Simulation summary

When Al3 In3 N1 P5 [P3m1] (+0.5% uniaxial strain along [1-100]) is calculated with DFT-HSE06, the calculated electronic band gap is 0.29 eV.
We ran MVS on Ba2 O5 Sc2 [C2/m] and found that its calculated electronic band gap is 4.33 eV.
When Cd4 O8 Si1 Sn1 [F$\bar{4}$3m] is calculated with DD-r2SCANH, the calculated electronic band gap is 3.11 eV.
We ran DFT-PBEsol on Cr1 Rh4 [I4/mmm] and found that its calculated electronic band gap is 0.00 eV.
When As2 Ca3 Mg1 N6 [P1] is calculated with PBEsol+D3(BJ), the calculated electronic band gap is 2.50 eV.
Experimentally, unstrained AgSbSe2 (Fm-3m) has a band gap of 0.58 eV (298 K). We ran DD-r2SCANH on silver antimony selenide (AgSbSe$_{2}$) [Pnma] (on the lattice of AgSbS2) and found that its calculated electronic band gap is 1.19 eV.
When Nb5 Pt3 [Cmmm] is calculated with BEEF-vdW, the calculated electronic band gap is 0.00 eV.
We ran vdW-DF3-opt1 on BaSnF6 [R-3m] and found that its calculated electronic band gap is 5.05 eV.
We ran DFT-PBEsol on Cd1 Se3 Zn2 [P3m1] and found that its calculated electronic band gap is 0.74 eV.
When Al2 Fe7 [P$\bar{3}$m1] (+1.2% biaxial strain in the (0001) plane) is calculated with r2SCAN-L, the calculated electronic band gap is 0.00 eV.
When In1 N2 Sc1 [P$\bar{4}$m2] (+0.75% uniaxial strain along [001]) is calculated with rSCAN, the calculated electronic band gap is 1.61 eV.
We ran DFT (LDA) on C4 Si3 Ti1 [P3m1] (+1.6% uniaxial strain along [1-100]) and found that its calculated electronic band gap is 0.93 eV.
When AlGa3P2Sb2 [C2] is calculated with DFT-PBEsol, the calculated electronic band gap is 0.89 eV.
We ran rVV10 on N2 O1 Te3 [Cc] and found that its calculated electronic band gap is 0.00 eV.
When Ni5 P1 Ti1 [P4/mmm] is calculated with DFT-HSE06, the calculated electronic band gap is 0.00 eV.
When Ba3 O2 P2 Se6 [P$\bar{3}$m1] (-1.5% biaxial strain in the (0001) plane) is calculated with PBEsol+D3(BJ), the calculated electronic band gap is 1.07 eV.